HfNb2Pd15Si3 (space group Cmmm), +1.6% uniaxial strain along [010] / DFT-r2SCAN / cell length a 5.572 Å / b-axis lattice constant 17.08 Å / lattice constant c 6.819 Å / crystallographic density Dx 10.47 g cm⁻³ / mean nearest-neighbour (NN) spacing 2.549 Å / minimum distance from Si to its nearest neighbors 2.452 Å
C2 Hf3 N2 Nb1 (space group No. 160), on the lattice of Ti3NbC2N2 / DFT-PBEsol / calculated bandgap energy 0.00 eV
ScPb2TaO6 (scandium lead tantalum oxide) (space group No. 124) / DFT-PBEsol / formation energy -2.39 eV atom⁻¹
Hf1 S1 Se3 Sn1 (space group No. 6), on the lattice of SnTiSSe3 / rVV10 / incompressibility 45 GPa